Computed values

- Ta2WRu (Fm-3m, no. 225): DFT (r2SCAN) magnetic moment 0.0 μB/atom
- RbLuSn2O6 (C2/m, no. 12): DD-r²SCANH with spin-orbit coupling calculated band gap 5.8 eV